First-principles data

Zr3Ta2Ti3Si8 in No. 6 by DFT-HSE06 → density of states within about 0.4 eV of the Fermi level 0.387 states/eV per atom
Pd5NiGeSi2(010) surface in No. 38, slab thickness = 16.9 Å by r2SCAN+rVV10 → surface energy 1.84 J/m²
VMo2(001) surface in No. 139, slab thickness = 18.4 Å by DFT-HSE06 → work function 3.91 eV
Ge4C, slab cut parallel to the (11-20) plane, parent-cubic {110} orientation, with a thickness of about 7 Å by GAM → density of states within about 0.2 eV of the Fermi level 0.362 states/eV per atom
chalcopyrite AgAlSe2 in No. 122, P substituting for Se, 1 out of 16 by DFT-HSE06 → substitution energy 1.89 eV
Zr3C2O(010) surface in No. 12, slab thickness = 9.8 Å by BEEF-vdW → work function 3.06 eV
YAuBi2 in No. 123, In substituting for Bi, 1 out of 16 by DFT-r2SCAN → mean distance from the doped site to its 12 nearest neighbours 3.249 Å
Ag3AsS4 in No. 31, Na substituting for Ag (site 2 of 2), 1 out of 12 by PET-OMAD-S (machine-learned potential) → substitution energy -1.59 eV